DFT results

formula  space group  system  functional  result
cubic AlPtNb  F-43m, No. 216  temperature: 300, bands: hse06, doping: 20  Boltzmann transport at a constant relaxation time (r2SCAN's bands fitted to HSE06's, with spin-orbit coupling)  CRTA Seebeck coefficient α at a p-type carrier density of 10²⁰ cm⁻³ and 300 K 95 uV/K; transport effective mass of holes for p = 10²⁰ cm⁻³ at 300 K 0.31 mₑ; N_v*K* for holes (p = 10²⁰ cm⁻³, T = 300 K) 3.6; p-type PF_max (300 K, τ = 10 fs) 7.0 μW/(cm K²); maximum p-type power factor along the best axis at 300 K (τ = 10 fs) 7.0 μW/(cm K²); best-to-worst-axis S²σ ratio at 300 K, at the hole concentration that maximizes the best-axis S²σ 1.0
tetragonal ordered In0.5Ga0.5N  P-4m2, No. 115  temperature: 300, doping: 20  a constant relaxation time in r2SCAN with spin-orbit coupling  CRTA Seebeck coefficient α at a p-type carrier density of 10²⁰ cm⁻³ and 300 K 132 uV/K